Q: What does rev-vdW-DF2 give for the reaction Ni(C2H5)Cl* → NiCl* + C2H5* on Al-terminated NiAl(100) (remark: this method puts whole depositions too far uphill)?
A: The ΔrE for separately adsorbed species is -0.16 eV.

Task: estimate the HSE06 on r2SCAN geometries result for an O atom (bonded to 1 In and 2 Ga; 3.01 Å from the defect) at an O vacancy (charge 0; the missing O was bonded to 1 In and 2 Ga; nearest metals Ga at 1.5 Å, Ga at 1.7 Å, In at 2.3 Å, In at 3.5 Å and In at 3.6 Å) in amorphous InGaO_x (In/Ga = 1/1) (remark: such values missed their lab check; a learned potential made the glass).
Answer: NQCC C_Q for ¹⁷O 6.10 MHz

Q: What does r2SCAN on HSE06 geometries give for a defect pair of a native oxygen interstitial and a native oxygen interstitial in ferroelectric orthorhombic HfO2 (charge -1, spin 1/2, about C1 symmetry, nucleus: O with 1 O at 2.01 Å and 3 Hf at 2.05 to 2.29 Å, part of the defect, 2.01 Å from the atom with the most spin) (remark: this charge is never the stable one; the electron may be partly the host's own; in a test radical the isotropic part was over 25% off the all-electron value)?
A: The ¹⁷O A_iso is -99.7 MHz and the axial component of the ¹⁷O hyperfine tensor, (A∥ − A_iso)/2 is -60.6 MHz.

Task: estimate the HSE06 + a hydrogenic model with r2SCAN's band mass result for a lead-for-bismuth substitution in rhombohedral Bi2Te3 (remark: spin-orbit coupling matters here, and is left out; this method missed its lab check).
Answer: (0/1-) defect level above the top of the valence band 0.00 eV and (0/1-) defect level below the bottom of the conduction band 0.86 eV

Task: estimate the r2SCAN+rVV10 result for the reaction O-H* + InCp → O-In* + CpH (first ligand exchange) on hydroxylated α-Al2O3(0001), with 15.3 bridging OH per nm² (cell area 1.37 nm²).
Answer: length of the new indium–oxygen bond in the reaction product 2.39 Å

Task: estimate the LC-ωPBE-D3(BJ)/SMD//B3LYP-D4 result for the aqueous oxidation of the Si-Sb bond of SiF3-SbH2 (a cluster model of antimony-doped silicon) by HO2⁻ (3 additional explicit water molecules, 1 M etchant, stepwise oxidation) (remark: this method missed its lab check; the change with temperature is unreliable).
Answer: log10 of the pseudo-first-order Eyring rate constant per bond in s⁻¹ at 80 °C and 1 mol/L etchant 7.3

Q: What does HSE give for a manganese-for-aluminum substitution in wurtzite AlN (charge -1, spin 5/2, about C3v symmetry, nucleus: Mn with 4 N at 2.06 to 2.08 Å, part of the defect and with the most spin) (remark: not checked against measurements)?
A: The e²Qq/h (⁵⁵Mn) is 6.03 MHz and the ηQ is 0.00.

Q: What does rev-vdW-DF2 on r2SCAN+rVV10 geometries give for one NO molecule in amorphous SiBCN with 8 at.% H (Si28B24N54C8H10 model) (guest in the most stable position of one cell, its centre 2.62 Å from the nearest atom of the empty glass, nearest guest–host pair O–H at 2.24 Å) (remark: not checked against measurements; the glass is a bond-switching model; the search can miss sites where the gas takes an electron or reacts; for the intact gas, which may also react with the glass; a structure isn't fully relaxed; another electronic state may be lower)?
A: The solution energy E_sol (gas-phase reference, negative = bound) is -0.44 eV.

Task: estimate the ωB97M-V/SMD//B3LYP-D4 result for HF-induced splitting of Ge(OH)-OGeOH (GeO model cluster) at its Ge–O bond with H3O⁺ as co-reactant under aqueous conditions (microsolvated by 3 additional H2O, c(preassociated etchant) = 1 mol/L, associative path) (remark: this method missed its lab check; in ωB97M-V/SMD it lies below a neighboring minimum, so is no barrier from that side).
Answer: Gibbs energy ΔG of transition state 3 (hydrogen transfer step) with respect to infinitely separated reactants at 25 °C -42.9 kJ mol⁻¹

Task: estimate the optB88-vdW//rev-vdW-DF2 result for the reaction Mo(PhEt)2* → Mo(cyclo[C(CHCH3)CHCHCHCHCH])(PhEt)* + H* on Mo(321) precovered with 7.8 H per nm² (1.67 nm² cell, PhEt: ethylbenzene) (remark: the same calculation in rev-vdW-DF2 missed its lab check on clean surfaces' barriers; it binds differently on the clean surface).
Answer: ETS(covered) − ETS(clean), both relative to the gas phase 1.04 eV

Q: What does HISS give for interstitial indium near the interface between amorphous Al2O3 and the underlying amorphous InGaZn4O7 (4.6 Å into the amorphous Al2O3 from interface 1, bonded to 5 O at charge +3, bonded to 1 Al + 3 O at charge +1) (remark: one site in one model; includes a wider rearrangement of the stack; not converged with the cell's size; the same calculation in HSE06 missed its lab check)?
A: The effective correlation energy U for defect charge q = +2 is -1.63 eV.

Task: estimate the DD-RSH-CAM result for an indium-for-germanium substitution in α-GeSe (No. 62) (remark: may be too deep; a charge may not be stable; a less sure level; this method missed its lab check).
Answer: (1+/0) defect level above the top of the valence band 0.34 eV

Q: What does HSE06 on r2SCAN+rVV10 geometries give for polar orthorhombic (Pca21) Hf0.75Zr0.25O2 with Ba on 3.12% of the cation sites and compensating vacancies on 1.56% of the O sites (stress-free, one quasi-random Hf23Zr8BaO63 cell, uniform polarization reversal with the polar and spacer layers swapping roles) (remark: not checked against measurements; may be too low, as this method's own top may lie elsewhere; another path to the same state is lower)?
A: The polarization reversal barrier is 54.3 meV per formula unit.

Q: What does ωB97X-D3(BJ) give for the gas-phase abstraction Ru(cymene)(chd) + OH → Ru(cyclo[CH2CHCHCHCHCH])(cymene) + H2O (chd: 1,3-cyclohexadiene, cymene: p-cymene)?
A: The molar reaction entropy ΔrS at T = 298 K and p = 1 bar is 21.2 J/(mol K) and the reaction zero-point energy change ΔE_ZPE is -3.0 kJ mol⁻¹.

Q: What does HSE give for a C atom (bonded to 1 H at 1.11 Å and 3 Si at 1.88 to 1.91 Å; bonded to the added H; 0.6 Å into the 4H-SiC from the interface at the Si face (0001) of 4H-SiC) at Al on Si's site with added H (charge 0; 1.5 Å into the 4H-SiC from the interface at the Si face (0001) of 4H-SiC) in a stack of nitrided SiO2 on the 4H-SiC{0001} faces (remark: one small model of the interface)?
A: The ground-state IAO charge of C is -1.06 e.

Task: estimate the ωB97X-D3(BJ) result for gaseous GaMe3(py) (name: trimethyl(pyridine)gallium).
Answer: Hirshfeld charge on Ga 0.39 e, charge per CH3 ligand (Hirshfeld) -0.23 e and summed Hirshfeld atomic charges of the pyridine ligand 0.29 e

Q: What does PBEsol on HSE06 geometries give for Ge on La's site in hexagonal La2O3 (P-3m1) (charge -2, spin 1/2, about C1 symmetry, nucleus: Ge with 2 O at 1.94 to 1.98 Å and 1 La at 3.25 Å, part of the defect and with the most spin) (remark: this charge is never the stable one; the isotropic part lacks core polarization)?
A: The isotropic hyperfine coupling A_iso of the ⁷³Ge nucleus is 28.9 MHz and the anisotropic ⁷³Ge hyperfine coupling constant b (A∥ = a + 2b) is -22.7 MHz.

Q: What does PBEsol on HSE06 geometries give for a niobium-for-gallium substitution in wurtzite GaN (No. 186) (charge +1, spin 1/2, about C1 symmetry, nucleus: Nb with 4 N at 1.98 to 2.05 Å, part of the defect and with the most spin) (remark: not checked against measurements)?
A: The nuclear quadrupole coupling constant for niobium-93 is -63.0 MHz.

Task: estimate the r2SCAN+rVV10 result for a parallel bilayer of Bi2Se3 with its upper layer shifted 5/6 of the cell's long diagonal from AbCaB BcAbC stacking (sites lettered from the bottom, anions in capitals, AbCaB CaBcA is at 1/3) (remark: not checked against measurements).
Answer: energy relative to AbCaB CaBcA stacking 78.63 meV per unit cell and distance from the top atomic plane of the lower layer to the bottom atomic plane of the upper layer 3.396 Å

Q: What does LAK on r2SCAN geometries give for an O atom (bonded to 1 In, 1 Ga and 1 Zn; 2.74 Å from the defect) at an O vacancy holding two H (charge +2; as one H on metal and a hydroxyl; the missing O was bonded to 1 Ga and 3 Zn; nearest metals Ga at 1.6 Å, Zn at 2.1 Å, Zn at 2.1 Å, Zn at 2.6 Å and In at 3.4 Å) in amorphous indium gallium zinc oxide with an atomic ratio of In:Ga:Zn = 1:3:6 (remark: such values missed their lab check; a learned potential made the glass)?
A: The NQCC C_Q for ¹⁷O is 4.77 MHz.

Task: estimate the HSE06-D3//r2SCAN+rVV10 result for hexafluoroacetylacetone (enol) adsorbed on bare wurtzite ZnO(10-10) (coverage 0.75 per nm², reacted: split into C5HO2F6 (on Zn) and H (on O), 1 O-H bond opened) (remark: not checked against measurements; other products may be lower).
Answer: reactive chemisorption energy, gas-phase reference (negative = exothermic) -2.47 eV

Q: What does LAK on r2SCAN geometries give for an O atom (neighbours Ga at 1.81 Å (which has 4 O), Zn at 1.93 Å (4 O), Ga at 2.02 Å (4 O); 2.62 Å from the defect) at interstitial H (charge -1; as H on metal; nearest metals Ga at 1.6 Å, Zn at 2.7 Å, Ga at 3.1 Å, Ga at 3.2 Å and Zn at 3.3 Å) in amorphous In-Ga-Zn oxide (In:Ga:Zn = 1:4:1) (remark: such values missed their lab check; a learned potential made the glass; usually not the lowest form at this charge)?
A: The NQCC C_Q for ¹⁷O is 4.00 MHz and the asymmetry parameter η of the electric field gradient tensor is 0.65.

Task: estimate the RPBE on r2SCAN geometries result for Cd on Al's site in Al3Sc (Pm-3m) (rich limits set by the pure elements or spontaneous vacancies, ignoring other compounds) (remark: not checked against measurements).
Answer: Cd impurity formation energy in the Al-rich limit, referenced to bulk Cd 0.47 eV and Cd impurity formation energy in the Sc-rich limit, referenced to bulk Cd -0.11 eV

Q: What does binary-encounter-Bethe (BEB) theory on G0W0 levels//ωB97X-D3(BJ) give for gaseous SnCl2(CO) (name: carbonyldichlorotin) (remark: this method missed its lab check)?
A: The maximum total electron-impact ionization cross section is 14.1 Å².

Q: What does GGA-PBEsol give for the polar Pca2₁ phase of Hf0.5Zr0.5O2 with 6.25 cat.% Ba and 12.5 cat.% Ta (stress-free boundary conditions, one quasirandom Hf13Zr13Ta4Ba2O64 simulation cell, whole-cell polarization switching that swaps polar and spacer layers) (remark: not checked against measurements)?
A: The E_reversed − E_initial (dopants fixed in place) is -5.7 meV per formula unit and the Psp (half the switching charge along c) is 49.1 μC/cm².

Task: estimate the HSE06 on r2SCAN geometries result for a Ga atom (bonded to 4 O; to 5 O without the defect; 2.54 Å from the defect) at interstitial H (charge -1; as a hydroxyl; nearest metals Ga at 2.4 Å, Ga at 2.5 Å, Ga at 2.6 Å, Ga at 3.1 Å and Ga at 3.2 Å) in amorphous Ga-Zn oxide (Ga:Zn = 5:1) (remark: such values missed their lab check; a learned potential made the glass; metals trap two of the electrons; includes a lasting rearrangement of the glass).
Answer: ⁷¹Ga NMR quadrupolar coupling parameter C_Q 25.7 MHz

Q: What does RPBE//rev-vdW-DF2 give for the reaction Mo(N(CH3)2)2* + H* → Mo(N(CH3)2)* + HN(CH3)2* on Mo/Si-terminated tetragonal MoSi2(110) (remark: the saddle is only one stage's, and another may be higher; DFT didn't follow the whole path)?
A: The transition-state energy relative to the separately adsorbed reactants is 1.07 eV.

Q: What does LAK on r2SCAN geometries give for a Ga atom (bonded to 4 O; 2.90 Å from the defect) at an O vacancy with one H 2.7 Å away (charge -1; as H on metal; the missing O was bonded to 1 In, 1 Ga and 1 Zn; the metals nearest to the vacant site are In at 1.3 Å, Ga at 1.6 Å, Zn at 2.7 Å, In at 3.1 Å and Ga at 3.4 Å) in amorphous InGaZnO4 (cooled at 270 K/ps) (remark: such values missed their lab check; a learned potential made the glass; metals trap two of the electrons, and in HSE06 such forms are almost never as stable as charge +1; the sign means little, as η is near 1)?
A: The ⁷¹Ga NMR quadrupolar coupling parameter C_Q is -19.7 MHz.

Task: estimate the RPBE//rev-vdW-DF2 result for H2 adsorbed on Ru(0001) already carrying 2.9 PF3 adsorbates per square nanometre (supercell area of 1.02 nm²) (remark: the same calculation in rev-vdW-DF2 missed its lab check on clean surfaces; it may split as it lands).
Answer: change in adsorbate binding energy from the clean surface (positive = weakened, negative = strengthened) 0.00 eV

Task: estimate the HSE result for a defect pair of an oxygen vacancy defect and a magnesium-for-hafnium substitution in ordered Hf0.5Zr0.5O2 (No. 7) (polar orthorhombic phase, Hf and Zr in alternate (001) planes, charge +1, spin 1/2, on the O site with 2 Hf and 1 Zr at a mean 2.11 Å, about C1 symmetry, nucleus: O with 2 Zr at 2.03 to 2.29 Å and 1 Hf at 2.11 Å, 2.55 Å from the atom with the most spin) (remark: this charge is never the stable one).
Answer: p contribution to the site's PAW-sphere spin magnetisation 0.084 electrons

Task: estimate the r2SCAN+rVV10 result for the ligand transfer F* + BCl3 → Cl* + BFCl2, which hands Cl to a top Mg atom (originally bonded to 5 F; already with 1 Cl in place of as many F) on MgF2(110) surface (1.58 nm² supercell).
Answer: r(Cl-Mg) at the TS, bond formed 2.62 Å, r(B-F) at the TS, bond formed 1.39 Å, boron-chlorine distance in the transition-state geometry, for the bond that breaks 2.56 Å, F–Mg distance at the saddle point, shorter of two bonds broken by the reaction 2.21 Å, F–Mg distance at the saddle point, longer of two bonds broken by the reaction 3.09 Å and lower limit of the imaginary vibrational frequency at the transition state 98 cm-1

Q: What does r2SCAN+rVV10//rev-vdW-DF2 give for *Al(C2H5)F2 → *AlF2 + *C2H5 on the Al-terminated (10-11) facet of Ni2Al3 (remark: the same calculation in rev-vdW-DF2 missed its lab check)?
A: The barrier height from the adsorbed reactant to the transition state is 0.57 eV and the transition-state energy referenced to the vapor-phase reactant is -2.05 eV.